First-principles data

| Formula | System | Method | Remark | Result |
|---|---|---|---|---|
| amorphous oxide with a metal composition of In:Ga:Zn = 1:1:4 | O atom (bonded to 1 In and 2 Zn; 3.86 Å from the defect) at an O vacancy holding one H (charge +1; as H on metal; the missing O was bonded to 1 Ga and 2 Zn; nearest metals Ga at 1.7 Å, Zn at 1.9 Å, Zn at 2.9 Å, Ga at 3.4 Å and Zn at 3.4 Å) | r2SCAN meta-GGA | not checked against measurements; a learned potential made the glass; without the cell's charged background, about 0.2 eV higher per unit of positive charge; with the core hole its sign may differ | initial-state chemical shift of the O 1s binding energy from its mean in the defect-free film -0.52 eV; defect-induced initial-state shift in the O 1s binding energy of the same atom 0.11 eV |
| product complex of the gas-phase abstraction Ir(MeCp)(chd) + O → Ir(cyclo[C(CH2)CHCHCHCH])(chd) + OH | triplet; chd: 1,3-cyclohexadiene | ωB97M-V//ωB97X-D3(BJ) | not checked against measurements | 298 K enthalpy referenced to the isolated reactants -118.6 kJ/mol |